Computed values

Task: estimate the r2SCAN ΔSCF on r2SCAN+rVV10 geometries result for a surface Hf atom (bonded to 6 O, and to Cl of the adsorbate; 1.3 Å below the adsorbate-free surface's top heavy atom; one of 3 alike) beside the adsorbed product of the step SiCl4 → SiCl3* + Cl* on bare monoclinic HfO2(-111) (coverage 0.76 per nm²) (remark: its lab check passed, but had no case like this; the product may have lower forms; less sure for a transition metal in a compound).
Answer: XPS chemical shift of Hf 4f7/2 from the substrate component 0.09 eV, initial-state Hf 4f7/2 chemical shift referenced to the substrate signal 0.05 eV and Hf 4f7/2 XPS shift due to final-state effects, measured from the substrate's own peak 0.04 eV